Simulation summary

r²SCAN gives Zr3NiN [Cmcm, #63] a real part of the relative permittivity at 633 nm of -4.6 and a dielectric loss factor ε″ at 633 nm wavelength of 23.
r²SCAN predicts that Eu2Zn2As3 [C2/m, #12] has an occupied As 4s band centre relative to EF of -11.45 eV, an occupation n_4p per As atom of 4.1 and an occupied As 4p band centre relative to EF of -3.25 eV.
r2SCAN+U gives Ca3Mn2Ir2O12 [P1, #1] an elastic stiffness C11 of 219 GPa, an elastic stiffness C12 of 98.2 GPa, an elastic stiffness C13 of 93.9 GPa, an elastic stiffness C22 of 232 GPa, an elastic stiffness C23 of 92.0 GPa and an elastic stiffness C33 of 240 GPa.
r²SCAN predicts that Hf3Ni4Bi2Sb2 [I-42m, #121] has an energy above the hull (EAH) of 0.0 meV atom⁻¹, an E_coh per atom of 4.83 eV per atom, a calculated density of 10.56 g/cc and a formation energy E_f calculated with spin–orbit coupling (SOC) of -0.503 eV per atom.